{"compound": "V6O5F19", "space_group": "P1", "method": "r²SCAN+U+rVV10", "mean atomic volume [Å³ per atom]": 12}